Computed values

amorphous In-Zn oxide (In:Zn = 1:1), O atom (bonded to 3 In and 1 Zn; 2.61 Å from the defect) at an O vacancy (charge +2; the missing O was bonded to 4 In; nearest metals In at 2.6 Å, In at 2.7 Å, In at 2.7 Å, In at 2.8 Å and Zn at 3.4 Å) by HSE06 on r2SCAN geometries (remark: such values missed their lab check; a learned potential made the glass; includes a lasting rearrangement of the glass) -> ¹⁷O C_Q -3.11 MHz
amorphous In-Zn mixed oxide with a molar In-to-Zn ratio of 1:3, O atom (bonded to 2 In and 2 Zn; 3.40 Å from the defect) at an O vacancy holding two H (charge 0; as two H on metals; the missing O was bonded to 3 In and 1 Zn; nearest metals In at 1.7 Å, Zn at 2.3 Å, In at 2.4 Å, In at 2.7 Å and In at 3.6 Å) by HSE06 on r2SCAN geometries (remark: such values missed their lab check; a learned potential made the glass) -> ¹⁷O C_Q 2.85 MHz